Computed values

When Ge₂VSbSe₅ (#156) is calculated with rev-vdW-DF2, the magnetic moment is 0.22 μB/atom. We ran MACE-MPA-0 (machine-learned potential) on Au4HfS4 (I-42m) and found that its lowest optical phonon at the zone centre (negative if imaginary) is -39.93 cm⁻¹. We ran GGA-PBE on palmierite-type V₂Sr₃O₈ and found that its electron effective mass is 2.07 m_e. When Pt2GeSi (Pmn21) (-0.75% biaxial strain in the (010) plane) is calculated with GGA-PBE, the lattice constant a is 3.627 Å, the lattice constant b is 5.854 Å, the lattice constant c is 6.037 Å, the density is 12.72 g/cm³, the mean distance to the nearest neighbour is 2.485 Å and the shortest distance from Ge to its first shell of neighbours is 2.530 Å.